DFT results

otherwise H-terminated Si(001)-(2×1), reaction Si3H8(g) → Si3H7* + H* (dissociative adsorption) at the two atoms of one dimer (bare Si and bare Si), 2.36 nm² surface cell | transition-state theory on RPBE//r2SCAN+rVV10 (remark: r2SCAN+rVV10 missed its lab check on barriers) | decadic logarithm of the rate of passage over the barrier (s⁻¹ per empty site) starting from gas at 1 Torr and 400 °C -3.5 | decadic logarithm of the rate of passage over the barrier (s⁻¹ per empty site) starting from gas at 1 Torr and 600 °C -2.7 | decadic logarithm of the rate of passage over the barrier (s⁻¹ per empty site) starting from gas at 1 Torr and 800 °C -2.1 | decadic logarithm of the rate of passage over the barrier (s⁻¹ per empty site) starting from gas at 1 Torr and 1000 °C -1.7
α-cristobalite SiO2(101) with 4.9 F per nm², ligand transfer F* + In(CH3)3 → CH3* + InF(CH3)2, which hands CH3 to a top Si atom (originally bonded to 3 O and 1 F), 1.63 nm² cell | transition-state theory on r2SCAN+rVV10 (remark: this method missed its lab check on barriers) | log10 of the rate in s⁻¹ at which a free site reacts over the barrier with the gas at 1 Torr, 150 °C -6.1 | log10 of the rate in s⁻¹ at which a free site reacts over the barrier with the gas at 1 Torr, 250 °C -5.1 | log10 of the rate in s⁻¹ at which a free site reacts over the barrier with the gas at 1 Torr, 350 °C -4.4 | common logarithm of the elementary-step rate constant in s⁻¹ at 150 °C, referenced to the adsorbed state 0.6 | common logarithm of the elementary-step rate constant in s⁻¹ at 250 °C, referenced to the adsorbed state 2.6 | common logarithm of the elementary-step rate constant in s⁻¹ at 350 °C, referenced to the adsorbed state 3.9